DFT results

When AgSeO3 in No. 11 is calculated with HSE06, the theoretical bandgap energy is 2.4 eV.

We ran LDA on GaLaSi in No. 12 and found that its V/N is 21 A^3/atom.